Within DFT (LDA), a two-dimensional crystal of monoclinic ordered HfSe1.25Te0.75 (space group Pm) (number of layers: 2) is found to have an E_vac − E_F of 5.20 eV.

Within EV93, the neutral H self-interstitial (H_i) in trigonal Cs2LiMnH6 (space group P-3) (30-atom host supercell) is found to have a net spin magnetic moment per cell of 5.001 μ_B and a maximum local spin moment of 2.051 μ_B.

A Si dopant on a C site (SiC) (site 2 of 2) in monoclinic LiC2O2 (space group C2/m) (on 1 of 20 sublattice sites) was studied in r²SCAN+D4 (remark: doubtful: the cell isn't fully relaxed), where its ΔE_sub equals -0.22 eV.

In5Sb2PS3 (space group Pmm2) was studied in sX-LDA (remark: doubtful: it includes the strain energy of another functional's geometry), where its energy of mixing ΔE_mix (reference states: In5Sb3S3 and In5P3S3, both in space group Pmm2) equals 14.88 meV atom⁻¹.

Within hybrid DFT (HSE06), 4H-germanium is found to have a calculated max. energy gap near E_F of 0.689 eV and a calculated occupied-unoccupied gap of 0.689 eV.

A thin film exposing the (100) face of YRh2B2C (~8 Å thick, outermost Rh replaced by Cu) was studied in hybrid DFT (HSE06) (remark: doubtful), where its E_vac − E_F equals 4.09 eV.

A neutral missing S atom (VS) (site 2 of 2) in rhombohedral CsScS2 (space group R3m) (28-atom host supercell) was studied in hybrid DFT (HSE06) (remark: doubtful: the moment doesn't fit the electron count, so bands are partly filled on this k-mesh), where its calculated max. energy gap near E_F equals 2.245 eV, its calculated occupied-unoccupied gap equals 0.000 eV, its net spin magnetic moment per cell equals 0.750 μ_B and its maximum local spin moment equals 0.064 μ_B.

Within DFT-PBEsol, a neutral Mn-on-Fe antisite defect (MnFe) (site 2 of 5) in monoclinic MnFe8Pt2Pd (space group Pm) (24-atom host supercell) (remark: not the ground state; doubtful: the cells may differ in a second way, such as a distortion that only some of them made, so their differences needn't come from the stated change) is found to have a maximum displacement of a host atom from its unrelaxed position of 0.190 Å.

Within DFT-PBEsol, the (100) surface of ZrIrSi (space group Pnma) (13.0 Å film) is found to have an average DOS within approximately ±0.2 eV of the Fermi level of 0.668 states/eV per atom.

Within r²SCAN+D3(BJ)-ATM, the (100) surface of tetragonal Na3AuO2 (space group P42/mnm) (4.8 Å thin film) is found to have an EA of 1.52 eV.

A Hg dopant on an In site (HgIn) in cubic Ba2RuInO6 (space group Fm-3m) (on 1 of 4 sublattice sites) was studied in DFT (r2SCAN) (remark: not the ground state), where its ΔE_sub equals 4.84 eV.

A Rh dopant on an Ir site (Rh_Ir) in A15 V3Ir (on 1 of 8 sublattice sites) was studied in r²SCAN+rVV10, where its ΔE_sub equals 0.77 eV.

Within hybrid DFT (HSE06), a neutral missing Li atom (VLi) in tetragonal Rb2NaLiTe2 (space group P-4m2) (24-atom host supercell) is found to have a calculated max. energy gap near E_F of 2.679 eV, a calculated occupied-unoccupied gap of 0.000 eV, a net spin magnetic moment per cell of 1 μ_B and a maximum local spin moment of 0.161 μ_B.

Within DFT-PBEsol, a neutral Ag-on-Au antisite defect (AgAu) (site 3 of 3) in tetragonal La2Au4AgGe3 (space group P-4m2) (30-atom host supercell) is found to have an average DOS within approximately ±0.4 eV of the Fermi level of 0.443 states/eV per atom.

A Na dopant on a Si site (NaSi) in hexagonal tantalum disilicide (x_Na = 16.7%) was studied in LDA (VWN), where its average DOS within approximately ±0.4 eV of the Fermi level equals 0.477 states/eV per atom.

Within DFT-PBEsol, tetragonal Ni5CuAl4 (space group P4/mmm) is found to have a single-crystal elastic constant C44 of 127.6 GPa and a Poisson's ratio from the Hill-averaged bulk and shear moduli of 0.349.